Simulation summary

transition-state theory on RPBE//r²SCAN+rVV10 predicts that the etch step (*Ge)2(*GeF)SiF + HF(g) → (*Ge)2SiF2 + *GeHF (HF breaking the Si-Ge dimer bond) on Si₀.₅Ge₀.₅(100) 2×1 with a single F bonded to each dimer atom (four-coordinate silicon site, initial bond distances 1.59 Å to fluorine and 2.38, 2.39 and 2.46 Å to germanium, 1.22 nm² cell) (remark: r2SCAN+rVV10 missed its lab check on barriers; one random arrangement of the alloy) has a log10(rate/s⁻¹) per free site, from the gas at 1 Torr and 25 °C of -17.9, a log10(rate/s⁻¹) per free site, from the gas at 1 Torr and 250 °C of -8.9 and a log10(rate/s⁻¹) per free site, from the gas at 1 Torr and 600 °C of -4.0.